Task: estimate the DFT (PBEsol) result for monoclinic B8Fe5W3 (space group C2).
Answer: near-Fermi-level density of states (DOS, window half-width ≈ 0.4 eV) 0.635 states/eV per atom, spin polarization around the Fermi energy -26.78 %, largest local spin magnetic moment μ_spin 1.569 μ_B and energy of mixing ΔE_mix (reference states: WB and FeB, both in space group I41/amd) 76.78 meV per atom

Task: estimate the rMS-RPBEl result for a Ga atom occupying a Ge lattice site (next to 6 Pd and 3 Pt) in trigonal GePdPt (space group P31m) (on 1 of 9 sublattice sites).
Answer: near-Fermi-level density of states (DOS, window half-width ≈ 0.4 eV) 0.271 states/eV per atom

Task: estimate the DFT (PBEsol) result for a Rh atom occupying a Cu lattice site in auricupride (AuCu3) (Rh doping level: 16.7%).
Answer: near-Fermi-level density of states (DOS, window half-width ≈ 0.4 eV) 0.465 states/eV per atom

Task: estimate the r²SCAN+SOC result for tetragonal Al3GePt4Y2 (space group P-4m2).
Answer: near-Fermi-level density of states (DOS, window half-width ≈ 0.4 eV) 0.418 states/eV per atom

Task: estimate the DFT (PBEsol) result for a neutral Be-on-W antisite in Be12W (space group I4/mmm) (52-atom cell).
Answer: near-Fermi-level density of states (DOS, window half-width ≈ 0.4 eV) 0.147 states/eV per atom

Task: estimate the vdW-DF3-opt2 result for tetragonal As4Cd2InV (space group I-4).
Answer: near-Fermi-level density of states (DOS, window half-width ≈ 0.4 eV) 0.294 states/eV per atom

Task: estimate the r2SCAN meta-GGA result for an Ag atom occupying a Tl lattice site in CHf2Tl MAX phase (on 1 of 8 sublattice sites).
Answer: near-Fermi-level density of states (DOS, window half-width ≈ 0.4 eV) 0.345 states/eV per atom

Q: What does HISS give for Nb2AlC MAX phase (space group P63/mmc)?
A: The near-Fermi-level density of states (DOS, window half-width ≈ 0.4 eV) is 0.287 states/eV per atom.

Task: estimate the DFT (PBEsol) result for trigonal Hf3IrSb2Zr3 (space group P31m).
Answer: near-Fermi-level density of states (DOS, window half-width ≈ 0.4 eV) 0.733 states/eV per atom

Q: What does r2SCAN meta-GGA give for a neutral vacant C site (site 3 of 8) in rhombohedral C2SiTa (space group R3m) (supercell size: 48 atoms)?
A: The near-Fermi-level density of states (DOS, window half-width ≈ 0.4 eV) is 0.280 states/eV per atom.

Q: What does r²SCAN+D3(BJ) give for a neutral Al vacancy in SrTiPt2Al (space group I-4m2) (25-atom cell)?
A: The near-Fermi-level density of states (DOS, window half-width ≈ 0.4 eV) is 0.824 states/eV per atom.

Task: estimate the HSE06 hybrid DFT result for tetragonal AgIn2SnSr (space group I4mm).
Answer: near-Fermi-level density of states (DOS, window half-width ≈ 0.4 eV) 0.202 states/eV per atom

Q: What does HSE06 hybrid DFT give for a neutral vacant Si site (4-fold site) in tetragonal CaNiSi3 (space group I4mm) (supercell size: 25 atoms)?
A: The near-Fermi-level density of states (DOS, window half-width ≈ 0.4 eV) is 0.251 states/eV per atom.

Q: What does DFT (PBEsol) give for orthorhombic CuNi7Pt (space group Fmm2)?
A: The near-Fermi-level density of states (DOS, window half-width ≈ 0.4 eV) is 1.455 states/eV per atom, the spin polarization around the Fermi energy is -61.36 %, the largest local spin magnetic moment μ_spin is 0.656 μ_B and the energy of mixing ΔE_mix (reference states: Ni8Cu and Pt8Cu, both in space group I4/mmm) is -17.60 meV per atom.

Q: What does r2SCAN meta-GGA give for a Sc atom occupying a Ta lattice site (site 2 of 3) in trigonal C6Nb2Ta3V (space group P3m1) (on 1 of 12 sublattice sites) (remark: doubtful: the cells may differ in a second way, such as a distortion that only some of them made, so their differences needn't come from the stated change)?
A: The near-Fermi-level density of states (DOS, window half-width ≈ 0.4 eV) is 0.348 states/eV per atom.

Task: estimate the HSE06 hybrid DFT result for Ca substituting for Mg in MgLaY (space group I4mm) (1 in 9).
Answer: near-Fermi-level density of states (DOS, window half-width ≈ 0.4 eV) 0.962 states/eV per atom

Task: estimate the DFT (PBEsol) result for a neutral vacant Ba site (next to 13 Ba and 1 Mg) in tetragonal Ba8Mg (space group I4/mmm) (supercell size: 27 atoms).
Answer: near-Fermi-level density of states (DOS, window half-width ≈ 0.4 eV) 1.520 states/eV per atom

Task: estimate the OFR2 result for a Cu atom occupying a Rh lattice site (next to 2 Rh and 6 Sn) in rhombohedral Rh3Sn4 (space group R-3m) (on 1 of 12 sublattice sites).
Answer: near-Fermi-level density of states (DOS, window half-width ≈ 0.4 eV) 0.423 states/eV per atom

Task: estimate the BEEF-vdW result for neutral Rh on the Ga site in tetragonal Ga2RhRu (space group P4/mmm) (supercell size: 32 atoms).
Answer: near-Fermi-level density of states (DOS, window half-width ≈ 0.4 eV) 0.500 states/eV per atom

Task: estimate the N12 result for WRuNi2 (space group P4/mmm).
Answer: near-Fermi-level density of states (DOS, window half-width ≈ 0.4 eV) 0.735 states/eV per atom

Q: What does HSE06 hybrid DFT give for a neutral vacant Zr site in tetragonal C4Ta2WZr (space group I-4m2) (supercell size: 32 atoms)?
A: The near-Fermi-level density of states (DOS, window half-width ≈ 0.4 eV) is 0.206 states/eV per atom.

Task: estimate the SG4 result for a Sn atom occupying an Al lattice site in rhombohedral AlSc3Zn8 (space group R3m) (on 1 of 4 sublattice sites).
Answer: near-Fermi-level density of states (DOS, window half-width ≈ 0.4 eV) 0.698 states/eV per atom

Task: estimate the r2SCAN meta-GGA result for hexagonal AsRh6Sn3Sr (space group P-6m2).
Answer: near-Fermi-level density of states (DOS, window half-width ≈ 0.4 eV) 0.432 states/eV per atom

Task: estimate the DFT (PBEsol) result for tetragonal ordered Ta0.75Nb0.25Ru (space group I4/mmm).
Answer: near-Fermi-level density of states (DOS, window half-width ≈ 0.4 eV) 0.997 states/eV per atom